Simulation summary

| Compound | Symmetry | Case | Method | Tensile surface stress averaged over directions [N/m] |
|---|---|---|---|---|
| FeNi | C2/m | (20-1) surface, ending in Ni over Fe | DFT (r2SCAN) | 1.9 |
| Bi2AsS2 | C2/m | (100) surface, ending in S over Bi and As | r2SCAN+rVV10 | 0.9 |
| SnGe3Te4 | Pmn21 | (010) surface, ending in 2 Ge over SnTe4 | r2SCAN+rVV10 | 0.1 |
| Mg3Au | P63/mmc | (10-10) surface, ending in half a plane of Mg over Mg2Au | DFT (r2SCAN) | 1.6 |